With vdW-DF-cx, we obtain for TiNbMo2 in Pm a calculated band gap E_g of 0.00 eV.